compound, space group, theory, V/N [A^3/atom]
lead chromium silicide (PbCrSi), C2, SevenNet-l3i5 (machine-learned potential), 19